First-principles data

HfIr₂Si₂ in P4/nmm | r²SCAN | mean Bader effective charge QB of Hf 1.87 e | mean Bader effective charge QB of Ir -2.36 e | mean Bader effective charge QB of Si 1.42 e
Ni₃Cu₂Ga₈ in Cmmm | r²SCAN | mean Bader effective charge QB of Ni -0.45 e | mean Bader effective charge QB of Cu -0.44 e | mean Bader effective charge QB of Ga 0.28 e
AgF₂ (argentic fluoride) in Cmce | r2SCAN+rVV10 | mean Bader effective charge QB of Ag 1.29 e | mean Bader effective charge QB of F -0.64 e
NbRu6Ga5 in Cmmm | r²SCAN | mean Bader effective charge QB of Nb 1.39 e | mean Bader effective charge QB of Ru -0.64 e | mean Bader effective charge QB of Ga 0.49 e
Pd₃Pt₂In in P2₁/m | r²SCAN | mean Bader effective charge QB of Pd -0.08 e | mean Bader effective charge QB of Pt -0.38 e | mean Bader effective charge QB of In 1.00 e
Cu₂Au₂Zn₃ in R3̄m | r²SCAN | mean Bader effective charge QB of Cu 0.14 e | mean Bader effective charge QB of Au -0.74 e | mean Bader effective charge QB of Zn 0.40 e
NaPa₂Cl₁₁ in Ibam | r2SCAN+rVV10 | mean Bader effective charge QB of Na 0.91 e | mean Bader effective charge QB of Pa 2.66 e | mean Bader effective charge QB of Cl -0.57 e
HgOsBr₆ in C2/c | r2SCAN+rVV10 | mean Bader effective charge QB of Hg 0.67 e | mean Bader effective charge QB of Os 1.13 e | mean Bader effective charge QB of Br -0.30 e
Mg₂TiO₂(BO₃) in Pbam | r2SCAN+U | mean Bader effective charge QB of Mg 1.76 e | mean Bader effective charge QB of Ti 2.03 e | mean Bader effective charge QB of B 2.41 e | mean Bader effective charge QB of O -1.59 e
Ca₂Pd₃Al in R3̄m | r²SCAN | mean Bader effective charge QB of Ca 1.34 e | mean Bader effective charge QB of Pd -1.30 e | mean Bader effective charge QB of Al 1.23 e
Y₃CrB₇ in Cmcm | r²SCAN | mean Bader effective charge QB of Y 1.65 e | mean Bader effective charge QB of Cr 0.90 e | mean Bader effective charge QB of B -0.83 e
CaAg₂Sn₂ in I4/mmm | r²SCAN | mean Bader effective charge QB of Ca 1.44 e | mean Bader effective charge QB of Ag -0.35 e | mean Bader effective charge QB of Sn -0.37 e